Calculated properties

Calculations on the reaction MoO2(acac)2 → C10H13MoO6* + H* (by C-H scission, on the surface's metal atoms; MoO2(acac)2 = bis(acetylacetonato)dioxomolybdenum) on bare TaN(100) (cubic, distorted) (supercell area of 1.54 nm²) with optB88-vdW//r2SCAN+rVV10 (remark: r2SCAN+rVV10 missed its lab check on barriers; a structure isn't fully relaxed; crowded by its periodic images; its electronic state is in doubt; other bonds change too; the ideal slab's distortion is peculiar to this cell) yield a transition-state energy referenced to the reactants at infinite separation of -7.02 eV.

Calculations on the reaction Hf(NMe2)4 → HfC8H24N4(H)* (in which the surface's O-H bond parts, with what it took from the surface in brackets; Hf(NMe2)4 = tetrakis(dimethylamido)hafnium) at a full inhibitor layer of benzoic acid (bound by PhCOOH + OH* → C7H5O2* + H2O; 5.0 per nm²), less one molecule per cell, on a-HfO<sub>2</sub> slab with 6.7 surface OH per nm² (supercell area of 1.19 nm²) with HSE06-D3(BJ)//r2SCAN+rVV10 (remark: not checked against measurements; from a constrained structure, not a true saddle; one patch of a glass that a learned potential made) yield a transition-state energy referenced to the reactants at infinite separation of 0.84 eV and an energy barrier with respect to the adsorbed state of 1.65 eV.

Calculations on the reaction [C7H8N]* + HfCl4 → Cl* + [C7H8N]HfCl3 at a full inhibitor layer of p-toluidine (bound by toluidine → C7H8N* + ½ H2; 4.0 per nm²) on clean Cu(111) (supercell area of 1.48 nm²) with r2SCAN+rVV10 (remark: not checked against measurements; the top may be a constrained point on the way into the layer) yield a transition-state energy referenced to the reactants at infinite separation of 0.39 eV.

With rev-vdW-DF2//r2SCAN+rVV10, we obtain for the reaction Al(iBu)3 → C12H26Al* + H* (by C-H scission; Al(iBu)3 = triisobutylaluminium) at a full inhibitor layer of aniline (bound by aniline → C6H6N* + ½ H2; 1.9 per nm²) on clean Ru(0001) (supercell area of 1.57 nm²) (remark: not checked against measurements) a transition-state energy referenced to the reactants at infinite separation of -0.44 eV, an energy barrier with respect to the adsorbed state of 1.23 eV, a TS energy on the inhibited surface relative to that on the uninhibited surface, each at its best site of 1.74 eV and a reaction energy from the separated reactants to the adsorbed products of -1.30 eV.

With rev-vdW-DF2//r2SCAN+rVV10, we obtain for the reaction [C5H7O2]* + RuCpEt(CO)2 → Et* + [C5H7O2]Ru(C5H5)(CO)2* (RuCpEt(CO)2 = dicarbonyl(cyclopentadienyl)(ethyl)ruthenium) at a full inhibitor layer of acetylacetone (enol) (bound by Hacac → C5H7O2* + ½ H2; 3.4 per nm²) on bare TiN(100) (1.78 nm² cell) (remark: not checked against measurements; from a constrained structure, not a true saddle) a transition-state energy referenced to the reactants at infinite separation of 4.54 eV.

Calculations on the reaction [C6H5N]H* + MoO2(acac)2 → [C6H5N]MoO2(acac)* + Hacac (MoO2(acac)2 = bis(acetylacetonato)dioxomolybdenum) at a full inhibitor layer of aniline (bound by aniline → C6H6N* + ½ H2; 2.7 per nm²) on clean W(110) (supercell area of 1.48 nm²) with rev-vdW-DF2//r2SCAN+rVV10 (remark: not checked against measurements; from a constrained structure, not a true saddle) yield a transition-state energy referenced to the reactants at infinite separation of -0.69 eV and an energy barrier with respect to the adsorbed state of 1.59 eV.

With rev-vdW-DF2//r2SCAN+rVV10, we obtain for the reaction O-[C3H9Si]* + AlHMe2 → O-AlHMe* + [C3H9Si]Me (AlHMe2 = hydridodimethylaluminium) at a full inhibitor layer of (dimethylamino)trimethylsilane (bound by SiMe3(NMe2) + H* → SiC3H9* + C2H7N; 2.8 per nm²) on a-SiO<sub>2</sub> slab with 4.1 surface OH per nm² (supercell area of 1.45 nm²) (remark: not checked against measurements; one patch of a glass that a learned potential made; the slab has a lower form) a transition-state energy referenced to the reactants at infinite separation of 0.71 eV, an energy barrier with respect to the adsorbed state of 1.24 eV, a reaction energy from the separated reactants to the adsorbed products of -0.49 eV and a reaction energy from the separated reactants to the separated products of -1.04 eV.